r2SCAN run on NaAl4W3Re4O27(100) surface (P2_1) finished: E_vac − E_F = 6.07 eV
PBEsol run on Zr3RuC(111) surface (P4/mmm) finished: E_vac − E_F = 3.53 eV
r2SCAN run on orthorhombic MnCoGe(101) surface finished: E_vac − E_F = 4.37 eV
r2SCAN+rVV10 run on Zr3Ag(331) surface (Pm-3m) finished: E_vac − E_F = 3.68 eV
r2SCAN run on TiTaO4(010) surface (Cmmm) finished: E_vac − E_F = 4.16 eV
r2SCAN run on RbAg2Au3(110) surface (Cmmm) finished: E_vac − E_F = 2.55 eV
r2SCAN run on MnCo3 (P63/mmc), (20-21) surface finished: E_vac − E_F = 4.54 eV
PBEsol run on Li2In3Ge3 (P-3m1), (01-12) surface finished: E_vac − E_F = 3.88 eV
PBEsol run on TiNiSb2(01-12) surface (P-3m1), non-spin-polarized finished: E_vac − E_F = 4.64 eV
r2SCAN+rVV10 run on WTe5(001) surface (Cmcm) finished: E_vac − E_F = 4.53 eV
r2SCAN run on Sc4Ru2ZnAl (P4/mmm), (112) surface finished: E_vac − E_F = 3.80 eV
r2SCAN run on Cu2BN(0001) surface (P-3m1) finished: E_vac − E_F = 4.15 eV